Computed values

Compound & Symmetry & Case & Functional & Result \\
\hline
WRu₃ intermetallic & P6₃/mmc & (202̄1) slab & r²SCAN+rVV10 & surface energy 3.41 J/m^2 \\
RhAuBi₄ intermetallic & P4/mmm & - & r²SCAN+rVV10 & density 11.93 g/cm^3; E_hull (compound itself excluded from the hull) 30 meV/atom; E_coh per atom 3.39 eV per atom; D(EF) 0.33 per eV per atom \\
strontium gallium germanide SrGaGe & P6₃/mmc & - & r²SCAN+rVV10 & G 42 GPa; tensile modulus 99 GPa \\
Ba3Sc2O7 & I4/mmm & - & r2SCAN & calculated E_gap 0.00 eV \\
Pt₂CuBe intermetallic & P4/mmm & - & r2SCAN & formation energy -0.51 eV per atom \\
molybdenum aluminum silicide Mo₃Al₂Si₄ & C222 & - & r2SCAN & volume per atom 13.9 Å^3/atom \\
Ta2Co3Ge & P63/mmc & - & r2SCAN & total magnetic moment per atom 0.00 μ_B/atom \\
indium selenide In₆Se₇ & P2₁/m & - & HSE06 & formation energy -0.58 eV per atom \\
yttrium copper antimonide YCu₂Sb₂ & Cmcm & - & r²SCAN+rVV10 & formation energy -0.54 eV per atom \\
strontium iron oxide SrFeO₄ & I4₁/a & - & Boltzmann equation in r²SCAN & coherence fraction κC/(κP + κC) at 300 K from r2SCAN BTE calculations 17.83 %; average frequency-normalised phonon broadening at 300 K at the r2SCAN level 3.9 % \\
Y₄CN(101) & Imma & - & r2SCAN & surface energy 1.23 J/m^2 \\
Fe₈Al intermetallic & R3̄ & - & r2SCAN & calculated E_gap 0.00 eV \\
cadmium beryllium selenide CdBeSe₂ & Pna2₁ & - & r²SCAN+rVV10 & calculated E_gap 2.38 eV \\
Ti3Co4Ga & R-3m & - & r²SCAN, with a core hole & mean EB(Co 2p3/2) with the core hole included 778.61 eV; range of Co 2p3/2 core-level binding energies across sites 0.19 eV \\
Li₂Ag₅Cd₅ intermetallic & C2/m & - & r2SCAN & intrinsic (phonon-limited) resistivity along the easy transport direction at 300 K 5.88 micro-ohm cm \\
terbium cobalt germanide Tb₂Co₃Ge₅ & Ibam & (011) slab & PBEsol & surface energy 1.48 J/m^2 \\